Computed values

A chromium substitutional on aluminum in zinc-blende aluminium phosphide in F4̄3m, cubic was studied in HSE06, where its d_min(Cr–P), q = +1 equals 2.34 Å, its chromium displacement from the lattice site in the +1 charge state equals 0.06 Å, its d_min(Cr–P), q = 0 equals 2.38 Å, its chromium displacement from the lattice site in the 0 charge state equals 0.07 Å, its d_min(Cr–P), q = -1 equals 2.40 Å and its chromium displacement from the lattice site in the -1 charge state equals 0.01 Å.
Within r²SCAN, an In atom (bonded to 5 O; 3.47 Å from the defect) at interstitial H (charge +1; as a hydroxyl; nearest metals Ga at 2.4 Å, In at 2.6 Å, In at 2.6 Å, In at 2.9 Å and Ga at 3.2 Å) in amorphous phase of In-Ga-Zn-O with 4:1:1 cation stoichiometry (remark: such values missed their lab check, which had only other elements; a learned potential made the glass) is found to have a C_Q (e²qQ/h) of ¹¹⁵In of 53 MHz and a quadrupolar asymmetry of 0.22.
Within ωB97X-D3(BJ), gaseous Rh(PF3)2⁻ (singlet, anion of: bis(trifluorophosphine)rhodium) is found to have a ZPVE of 0.535 eV.
Within ωB97M(2) with measured sublimation enthalpies, the reaction Mo(acac)3(g) + 15/4 CH3OH(g) → Mo(s) + 39/4 CO(g) + 9 CH4(g) (acac: acetylacetonate) (remark: the same calculation in ωB97M-V missed its lab check) is found to have a ΔH_rxn(298 K) of 2.03 eV.
Interstitial Ta in diamond cubic Si in Fd-3m (charge +2, spin 3/2, about Td symmetry, nucleus: Si with 4 Si at 2.35 to 2.44 Å and 1 Ta at 2.79 Å, 2.79 Å from the atom with the most spin, mean of 6 alike) was studied in DD-PBE0 on HSE06 geometries (remark: sensitive to the k-mesh; the isotropic part lacks core polarization), where its isotropic part of the ²⁹Si hyperfine tensor equals -1.06 MHz and its anisotropic part b of the silicon-29 hyperfine interaction (where A∥ = a + 2b) equals -4.50 MHz.
Within rev-vdW-DF2, the elementary step SiF₂I₂* + * → SiF₂I* + I* on NiSi₂(111) with Si termination is found to have a silicon-iodine distance in the activated complex (bond being broken) of 2.49 Å, a TS imaginary mode frequency with a frozen slab (absolute value) of 93 cm^-1, a net adsorbate charge at the transition state from Bader analysis of -0.16 e and a ZPE difference between transition state and initial state of -0.02 eV.
Within rev-vdW-DF2, an adlayer of atomic N on Al-terminated Al3Ta(110) (1.4 nm² cell) (remark: not checked against measurements; the surface itself rearranges; at best metastable in rev-vdW-DF2; may be far too high, as forms that rebuild the surface were set aside) is found to have an average formation energy per adsorbed species at 11.5 per square nanometre, relative to N₂ in the gas phase of -0.98 eV and an average formation energy per adsorbed species at 12.2 per square nanometre, relative to N₂ in the gas phase of -0.87 eV.
the reaction cyclo[C(CH2CH3)(SiH)CHCHCHCH]* → cyclo[C(CH2CH3)(Si)CHCHCHCH]* + H* on Si-terminated CoSi2(111) was studied in RPBE//rev-vdW-DF2, where its forward barrier E_a,fwd, referenced to the adsorbed reactant equals 0.84 eV.